Calculated properties

We ran rev-vdW-DF2 on the reaction Ir(C2H4)2(acac)* → Ir(C2H4)2* + acac* on Ir(111) precovered with 5.0 C2H5 per nm² (1.61 nm² cell, acac: acetylacetonate) (remark: this method missed its lab check on clean surfaces' barriers; the barrier may be too high, as the path starts above the reactants' lowest state; DFT didn't follow the whole path; it binds differently on the clean surface) and found that its change in apparent activation energy relative to the clean surface, both measured from the gas phase is 4.08 eV.
We ran RPBE ΔSCF on r²SCAN+rVV10 geometries on a Mo atom (in ClMoO2; bonded to 2 O and Cl, and to O and W of the surface) of the adsorbed product of the step MoO2Cl2 → MoO2Cl* + Cl* on W(110), with half a layer of O in threefold hollows (2×1) (coverage 0.88 per nm²) (remark: its lab check passed, but had no case like this; its calibration, in a metal, may not carry over; the product may have lower forms; less sure for a transition metal in a compound) and found that its Mo 3d5/2 core-level binding energy relative to EF (calibrated against one experimental peak) is 229.34 eV.
We ran RPBE on Hf at the coincidence interface of Mo(110) with Ti-terminated TiN(111) (one solute atom per 0.98 nm², matched at 14:13 surface cells, rotated by 0.8°, TiN strained by 0.2% and -2.7%) (remark: the same calculation in r2SCAN missed its lab check; an idealized interface, with no sites tried inside the TiN) and found that its Rice-Wang change in work of separation per solute atom, solute on the Mo fracture surface (negative if embrittling) is -0.84 eV.
We ran r²SCAN+rVV10 with HSE06 band edges on interstitial Ar in γ-InSe (R3m) (in the growth that favours it most, with chemical potentials relative to the elements of 0 eV for Ar) (remark: a lower state may be missing; not converged with the cell's size; not checked against measurements) and found that its defect formation energy at the valence band maximum (q = 0) is 1.64 eV.
When an ordered monolayer of the carboxylic acid C12H25NO2 (R-COOH → RCOO* + ½ H2, R = 11-aminoundecyl) on Pt(111) (clean surface) (4.28 molecules per nm², 2 per cell) is calculated with r²SCAN+rVV10 on rev-vdW-DF2 geometries (remark: this kind of calculation missed its lab check; such changes were mostly too negative), the change in work function after coating (Δφ) is -2.72 eV.
We ran HSE06 on the complex formed by a substitutional germanium impurity at the aluminum site and a substitutional germanium impurity at the aluminum site in sapphire (Al2O3) (charge +1, spin 1/2, about C3 symmetry, nucleus: O with 2 Al at 1.85 to 1.88 Å and 1 Ge at 1.93 Å, 2.25 Å from the atom with the most spin, mean of 3 alike) (remark: this charge is never the stable one; the sign means little, as η is near 1) and found that its CQ(¹⁷O) is 3.27 MHz and its EFG asymmetry parameter η is 0.91.
When antipolar orthorhombic (Pbca) HfO2 with La on 12.5% of the cation sites and compensating vacancies on 3.12% of the O sites (clamped to the polar phase's (001) plane at +2% biaxial strain, in its own lowest orientation, one quasi-random Hf28La4O62 cell) is calculated with PBEsol (remark: not checked against measurements; the polar phase is strongly distorted), the energy referenced to the polar Pca21 film is -10.6 meV per formula unit.
When the etch step (*O)3SiF + HF(g) + NH3(g) → (*O)2SiF2 + *OH + NH3(g) (HF breaking the Si-O back bond, with NH3 as the proton's relay) on non-crystalline SiO2 with free OH at an areal density of 1.4 nm⁻² (at the Si that starts bonded to F at 1.58, O at 1.63, O at 1.63 and O at 1.65 Å, whose 1.65 Å bond breaks, 1.45 nm² cell) is calculated with rev-vdW-DF2//r²SCAN+rVV10 (remark: r2SCAN+rVV10 missed its lab check on barriers; a barrierless path may exist; a higher saddle may lie on the way; one patch of a glass that a learned potential made; one site of one small amorphous model; the saddle covers only a later part of the step; the saddle covers only part of the step; the surface is metastable, as it has a lower form), the reverse activation energy relative to the adsorbed products is 1.03 eV.
We ran r2SCAN on Nb located at the Σ7 (0001) twist grain boundary of hcp Ru (one solute atom per 1.33 nm²) (remark: this method missed its lab check) and found that its E_seg at the most favorable segregation site, relative to a substitutional site in bulk Ru (negative if bound) is -0.35 eV.
When a surface Al atom (bonded to 9 Al, and to W of the adsorbate; 0.1 Å below the adsorbate-free surface's top heavy atom) beside intact adsorbed WCl5 on adsorbate-free Al (111) facet (coverage 0.91 per nm²) is calculated with r²SCAN on r²SCAN+rVV10 geometries (remark: may be in another magnetic state), the Bader atomic charge q(Al) in the electronic ground state is 0.32 e and the QTAIM charge of Al in the presence of the core hole, including the hole's charge is -1.56 e.
We ran rev-vdW-DF2 on the reaction HfCp2Cl2(g) + SiH4(g) → HfSi(s) + 2 CpH(g) + 2 HCl(g) (remark: this method missed its lab check, putting depositions too far uphill) and found that its electronic reaction energy ΔEr is 3.44 eV, its free energy change of the reaction at 200 °C, 1 bar of each gas is 2.04 eV, its free energy change of the reaction at 300 °C, 1 bar of each gas is 1.75 eV and its free energy change of the reaction at 400 °C, 1 bar of each gas is 1.46 eV.
We ran r2SCAN on an O atom (of a hydroxyl; neighbours Zn at 2.04 Å (which has 4 O), In at 2.25 Å (6 O), In at 2.37 Å (6 O); H at 0.969 Å; 0.97 Å from the defect) at interstitial H (charge +1; as a hydroxyl; nearest metals Zn at 2.3 Å, Zn at 2.3 Å, In at 2.5 Å, In at 2.6 Å and In at 2.7 Å) in amorphous In-Zn oxide (In:Zn = 5:1) (remark: not checked against measurements; a learned potential made the glass; without the cell's charged background, about 0.2 eV higher per unit of positive charge; with the core hole its sign may differ) and found that its initial-state O 1s core-level binding energy shift relative to the O average in the defect-free film is 0.89 eV and its initial-state O 1s core-level binding energy shift relative to the same atom in the defect-free structure is 1.73 eV.